DFT results

Compound  Symmetry  Functional  Result
Pb7C2  P21/m  DFT-r2SCAN  crystal density 9.83 g/cm3; E$_{hull}$ (compound itself excluded from the hull) 45 meV per atom; energy of cohesion 3.84 eV atom⁻¹; N(E$_F$) 0.40 per eV per atom
Sc$_2$RhO$_5$  No. 15  DFT-r2SCAN  crystal density 4.88 g/cm3; E$_{hull}$ (compound itself excluded from the hull) 100 meV per atom; energy of cohesion 6.13 eV atom⁻¹
IrCu$_2$Ag  No. 187  DFT-r2SCAN  crystal density 12.87 g/cm3; E$_{hull}$ (compound itself excluded from the hull) 142 meV per atom; energy of cohesion 4.30 eV atom⁻¹; N(E$_F$) 0.54 per eV per atom
Te2O4I  P-1  r²SCAN+rVV10  crystal density 4.65 g/cm3; E$_{hull}$ (compound itself excluded from the hull) 51 meV per atom; energy of cohesion 3.46 eV atom⁻¹
Ca$_2$RhO$_5$  No. 33  DFT-r2SCAN  crystal density 4.45 g/cm3; E$_{hull}$ (compound itself excluded from the hull) 104 meV per atom; energy of cohesion 4.90 eV atom⁻¹
ZrWSe$_4$  No. 149  r²SCAN+rVV10  crystal density 6.80 g/cm3; E$_{hull}$ (compound itself excluded from the hull) 14 meV per atom; energy of cohesion 5.28 eV atom⁻¹
Cd$_2$Sc$_2$O$_5$  No. 12  DFT-r2SCAN  crystal density 5.59 g/cm3; E$_{hull}$ (compound itself excluded from the hull) 36 meV per atom; energy of cohesion 5.38 eV atom⁻¹
Fe$_3$Sc$_5$O$_{12}$  No. 157  DFT-r2SCAN  crystal density 4.30 g/cm3; E$_{hull}$ (compound itself excluded from the hull) 51 meV per atom; energy of cohesion 6.40 eV atom⁻¹